First-principles data

At the GGA-PBE level, ordered Mg0.5Zn0.5 in P63/mmc (+1.2% [0001] uniaxial strain) shows a volume of 18 Å³/atom.